Q: What does MACE-MPA-0 (machine-learned potential) give for CdSr2BaSb2O (space group I4mm)?
A: The volume is 30.8 Å³ per atom.